DFT results

TaMn2Al [Fm-3m], (110) surface, 6.3 Å film by DFT-PBEsol -> density of states N(E) averaged over approximately EF ± 0.2 eV 0.944 states/eV per atom, spin polarization near the Fermi level -32.86 %, largest local magnetic moment (spin contribution) 2.273 μB